Q: What does optB88-vdW give for Pt(Au) in Ca4AuGa3 (space group Pmm2, No. 25) (on 1 of 4 sublattice sites)?
A: The mean density of states in a window of roughly ±0.4 eV centred on E_F is 0.672 states/eV per atom.

Q: What does HSE06 give for the (001) surface of LaO (space group I-43m) (11.1 Å film)?
A: The theoretical band-gap energy is 0.00 eV.
As measured, bulk LaO (NaCl type, Fm-3m) has a band gap of 0 eV (metallic, no gap).